Computed values

Compound	Symmetry	Case	Method	Remark	Surface energy [J/m²]
α-PbF2	Pnma	(010) surface, 7.7 Å film	PBE	doubtful: it includes the strain energy of another functional's geometry	0.37
hexagonal VNbC2 (11-20) surface	No. 187	8.8 Å thin film	PET-OMat-S (machine-learned potential)	-	2.35